La–K co-substituted BaZrO3 perovskite, 1 La + 1 K on Ba sites in a 8-f.u. cell, lowest-energy configuration found, zero stress, space group P-4m2, pseudocubic axes with a ≤ b ≤ c by r²SCAN+rVV10 (remark: this method missed its lab check) -> soft-mode frequency along a 67 cm-1, soft-mode frequency along b 67 cm-1, soft-mode frequency along c 58 cm-1, soft-mode share of the ionic permittivity along a 0.18, soft-mode share of the ionic permittivity along b 0.18, soft-mode share of the ionic permittivity along c 0.31
RP-phase Sr4Ti3O10 with 2 Ba_Sr per 2 f.u., lowest arrangement found, stress-free, space group Cm, the ideal Ruddlesden-Popper cell's axes a ≤ b by DFT-PBEsol (remark: the same calculation in r2SCAN+rVV10 missed its lab check; functionals disagree on whether it's polar; the cell is polar, so this may be a frozen ferroelectric's response) -> soft-mode frequency along a 49 cm-1, soft-mode frequency along b 49 cm-1, soft-mode frequency along c 176 cm-1, soft-mode share of the ionic permittivity along a 0.41, soft-mode share of the ionic permittivity along b 0.41, soft-mode share of the ionic permittivity along c 0.11
perovskite SrHfO3 with 1 Cd for Sr in 8 formula units, stress-free, space group P-4m2, pseudocubic axes a ≤ b ≤ c by DFT-PBEsol (remark: the same calculation in r2SCAN+rVV10 missed its lab check) -> soft-mode frequency along a 44 cm-1, soft-mode frequency along b 44 cm-1, soft-mode frequency along c 42 cm-1, soft-mode share of the ionic permittivity along a 0.18, soft-mode share of the ionic permittivity along b 0.18, soft-mode share of the ionic permittivity along c 0.56
periodic (001) heterostructure of alternating SrTiO3 and SrHfO3 perovskite layers, 2/2 cation-layer sequence, fully relaxed, Pmc2₁ symmetry, pseudocubic axes ordered a ≤ b by DFT-PBEsol (remark: the same calculation in r2SCAN+rVV10 missed its lab check; the cell is polar, so this may be a frozen ferroelectric's response; omits the quantum motion that keeps real SrTiO3 non-polar) -> soft-mode frequency along a 256 cm-1, soft-mode frequency along b 256 cm-1, soft-mode frequency along c 105 cm-1, soft-mode share of the ionic permittivity along a 0.15, soft-mode share of the ionic permittivity along b 0.15, soft-mode share of the ionic permittivity along c 0.20
perovskite SrZrO3 with 1 Zr for Sr and 1 Sr vacancy in 8 formula units, lowest arrangement found, stress-free, space group Pmm2, pseudocubic axes a ≤ b ≤ c by r²SCAN+rVV10 (remark: this method missed its lab check; the cell is polar, so this may be a frozen ferroelectric's response) -> soft-mode frequency along a 48 cm-1, soft-mode frequency along b 79 cm-1, soft-mode frequency along c 200 cm-1, soft-mode share of the ionic permittivity along a 0.41, soft-mode share of the ionic permittivity along b 0.13, soft-mode share of the ionic permittivity along c 0.22
perovskite cell of 8 BaZrO3 units with co-substitution of 1 Zr by In and 1 O by F, min-energy config. found, stress = 0, SG Pm, axes apc ≤ bpc ≤ cpc by r²SCAN+rVV10 (remark: this method missed its lab check; the cell is polar, so this may be a frozen ferroelectric's response; its symmetry isn't settled) -> soft-mode frequency along a 116 cm-1, soft-mode frequency along b 120 cm-1, soft-mode frequency along c 105 cm-1, soft-mode share of the ionic permittivity along a 0.38, soft-mode share of the ionic permittivity along b 0.29, soft-mode share of the ionic permittivity along c 0.41
a (111) superlattice of perovskite BaTiO3 and BaSnO3, 1 and 1 cation planes in turn, stress-free, space group Fm-3m, pseudocubic axes a ≤ b ≤ c by DFT-PBEsol (remark: the same calculation in r2SCAN+rVV10 missed its lab check) -> soft-mode frequency along a 141 cm-1, soft-mode frequency along b 141 cm-1, soft-mode frequency along c 141 cm-1, soft-mode share of the ionic permittivity along a 0.23, soft-mode share of the ionic permittivity along b 0.23, soft-mode share of the ionic permittivity along c 0.23
cell of 16 MgO formula units in the NaCl structure with 4 Ca substituting for Mg, space group P1, single quasi-random configuration, relaxed stress-free cell, referred to pseudocubic axes a ≤ b ≤ c by DFT (LDA) (remark: the same calculation in r2SCAN+rVV10 missed its lab check) -> soft-mode frequency along a 310 cm-1